Calculated properties

compound & symmetry & case & theory & remark & result & expt. \\
\hline
cubic PbF₂ & - & O_F, substitution level 1/16 & PBEsol & - & a-axis length 5.868 Å; mean dopant–neighbour distance over the 4 closest atoms 2.463 Å; ΔV_atom/V_atom -1.168 % & - \\
NiCdSn₂ & - & (101̄0) slab, film thickness ~7 Å, plane indexed on the ordered lattice, Ge replacing the outermost Sn atoms & PBEsol & - & electronic density of states near the Fermi level (within about 0.2 eV) 0.491 states/eV per atom & - \\
HfWCN & #156 & neutral V_C, supercell size: 36 atoms & r2SCAN & - & electronic density of states near the Fermi level (within about 0.4 eV) 0.377 states/eV per atom & - \\
Fe₂CoNi & #123 & (110) surface plane, 8.1-Å-thick slab & PBEsol & - & E_surf 2.24 J/m^2 & - \\
ordered Ge₀.₅Si₂Sn₀.₅C₂ & #156 & P_C (site 1 of 4), substitution level 1/12 & PBE & - & substitutional energy 0.72 eV & - \\
Yb₄S₃O & #221 & - & PBE & - & mean electronic dielectric constant ε∞ 5.058; orientationally averaged refractive index in the long-wavelength limit 2.249; birefringence (ne − no) 0.000 & - \\
ordered In₀.₅Al₀.₅Sb & #160 & Ge_Sb (next to 3 Al and 1 In), substitution level 1/14 & PBE & - & calculated width of the largest electronic gap close to EF 0.237 eV; calculated occupied-unoccupied gap 0.000 eV & - \\
Zr₂PtSe₂S₄ & - & 2D sheet & MS2 & - & conduction band minimum below the vacuum level 4.90 eV & - \\
K₂PO₃F & #62 & neutral V_K (7-fold site), supercell size: 28 atoms & r2SCAN & - & calculated width of the largest electronic gap close to EF 5.428 eV; calculated occupied-unoccupied gap 0.000 eV & - \\
hcp Re & P63/mmc & - & r2SCAN & doubtful & mean carrier speed at the Fermi energy 5.353 10⁵ m/s & - \\
CaI₂ & #58 & - & PBEsol+D3(BJ) & - & calculated band gap 3.45 eV & CaI2 (P-3m1): band gap 6.0 eV \\
PtZnO₂ & #129 & - & HSE06@PBE & - & calculated minimum direct energy gap 2.146 eV & - \\